InGaZnO₄ (amorphous, quench rate = 3 K/ps), In atom (bonded to 5 O at 2.05 to 2.26 Å), undefected host, quenched structure no. 3 | r2SCAN (remark: such values missed their lab check, which had only other elements; a learned potential made the glass) | ¹¹⁵In NQCC (C_Q) 152 MHz | electric field gradient asymmetry parameter 0.79